Crystal & Space group & Method & Result \\
\hline
TiSiC$_2$ & No. 160 & HSE & computed widest gap in the density of states around E$_F$ 2.217 eV; computed HOMO-LUMO gap 2.217 eV \\
Cu$_6$In$_3$Al$_2$GaO$_{12}$ & No. 162 & MACE-MPA-0 (machine-learned potential) & cell volume per atom 12.5 Å3/atom \\